We ran transition-state theory on r2SCAN+rVV10 (no better than guessing on published processes) on the initial uptake of bis(ethylcyclopentadienyl)ruthenium after the inhibitor acetylacetone (enol) (100 Pa; a full layer wherever it stays) on wurtzite CoO(0001) with 5.7 bridging OH per nm² (a model of cobalt's native oxide) versus methylated amorphous SiO2 (a model of SiOCH), with 2.8 Si-CH3 and 1.4 OH per nm² (precursor gas at 10 Pa) (remark: this method missed its lab check on sticking probabilities; first steps on ideal surfaces, not a film's selectivity; one patch of a glass that a learned potential made; the slab may have a lower form; this approach missed its lab check on selectivity; uptake on SiOCH may be too high; uptake on oxidised Co is rough) and found that its orders of magnitude in uptake-rate ratio, oxidized Co over SiOCH, at 250 °C is -11.1 and its orders of magnitude in uptake-rate ratio, oxidized Co over SiOCH, at 350 °C is -10.1.